Within PBEsol, TaGeSi in F222 is found to have a near-Fermi-level density of states (DOS, window half-width ≈ 0.2 eV) of 0.337 states/eV per atom, an unscreened plasma energy averaged over polarisation directions of 4.135 eV and a directionally averaged resistivity–mean free path product of 16.77 10⁻¹⁶ Ω m².